Calculated properties

* MgCu8In3 (space group P3m1): r2SCAN meta-GGA colour CIELAB (L*) 89, colour CIELAB (a*) -1, colour CIELAB (b*) 4, colour CIELAB (C*) 4
* Cu6Zn5Ge (space group P2/m): r2SCAN meta-GGA colour CIELAB (L*) 87, colour CIELAB (a*) 1, colour CIELAB (b*) 8, colour CIELAB (C*) 8
* LaAuAl4 (space group Cmcm): r2SCAN meta-GGA colour CIELAB (L*) 82, colour CIELAB (a*) 0.00, colour CIELAB (b*) 0.00, colour CIELAB (C*) 1
* Hf2MnRu (space group Fm-3m): r2SCAN meta-GGA colour CIELAB (L*) 75, colour CIELAB (a*) -1, colour CIELAB (b*) -2, colour CIELAB (C*) 2
* DyH2 (space group Fm-3m): r2SCAN meta-GGA colour CIELAB (L*) 50, colour CIELAB (a*) -12, colour CIELAB (b*) -17, colour CIELAB (C*) 21
* HfAu3Al (space group Pm-3m): r2SCAN meta-GGA colour CIELAB (L*) 78, colour CIELAB (a*) 2, colour CIELAB (b*) 16, colour CIELAB (C*) 16
* Sr2NiRhIn4 (space group Amm2): r2SCAN meta-GGA colour CIELAB (L*) 74, colour CIELAB (a*) 6, colour CIELAB (b*) 1, colour CIELAB (C*) 6
* Sr3GaAlGe2 (space group Imm2): r2SCAN meta-GGA colour CIELAB (L*) 72, colour CIELAB (a*) -1, colour CIELAB (b*) -3, colour CIELAB (C*) 3
* W3Al4Ge2 (space group C2): r2SCAN meta-GGA colour CIELAB (L*) 72, colour CIELAB (a*) 2, colour CIELAB (b*) 2, colour CIELAB (C*) 3
* TiMnNiGa (space group F-43m): r2SCAN meta-GGA colour CIELAB (L*) 78, colour CIELAB (a*) 3, colour CIELAB (b*) 1, colour CIELAB (C*) 3
* RhPd2In6 (space group P-3m1): r2SCAN meta-GGA colour CIELAB (L*) 81, colour CIELAB (a*) 7, colour CIELAB (b*) 5, colour CIELAB (C*) 9
* In3Te2Se (space group I4/mmm): r²SCAN+rVV10 colour CIELAB (L*) 66, colour CIELAB (a*) -7, colour CIELAB (b*) -21, colour CIELAB (C*) 22